Computed values

Calculations on a Ga atom (bonded to 4 O; 3.29 Å from the defect) at an O vacancy (charge 0; the missing O was bonded to 2 Ga and 1 Zn; nearest metals Ga at 1.5 Å, Ga at 1.5 Å, Zn at 2.3 Å, Ga at 2.9 Å and Ga at 3.3 Å) in amorphous gallium zinc oxide with an atomic Ga:Zn ratio of 2:1 with LAK on r2SCAN geometries (remark: such values missed their lab check; a learned potential made the glass) yield a ⁷¹Ga quadrupole coupling constant (C_Q) of -14.8 MHz. Calculations on a Ga atom (bonded to 5 O; 3.98 Å from the defect) at interstitial H (charge -1; as H on metal; nearest metals Ga at 1.5 Å, Ga at 2.7 Å, Ga at 2.9 Å, In at 3.2 Å and Ga at 3.3 Å) in amorphous indium gallium oxide with an atomic In:Ga ratio of 1:5 with LAK on r2SCAN geometries (remark: such values missed their lab check; a learned potential made the glass; usually not the lowest form at this charge; includes a lasting rearrangement of the glass) yield a ⁷¹Ga quadrupole coupling constant (C_Q) of -27.5 MHz. Calculations on a Ga atom (bonded to 4 O; to 5 O without the defect; 3.02 Å from the defect) at interstitial H (charge -1; as H on metal; nearest metals Ga at 1.6 Å, Ga at 1.6 Å, Ga at 2.9 Å, Ga at 3.0 Å and Ga at 3.3 Å) in amorphous gallium zinc oxide with an atomic Ga:Zn ratio of 5:1 with r2SCAN meta-GGA (remark: such values missed their lab check; a learned potential made the glass; usually not the lowest form at this charge) yield a ⁷¹Ga quadrupole coupling constant (C_Q) of -14.2 MHz and an EFG asymmetry parameter η of 0.59.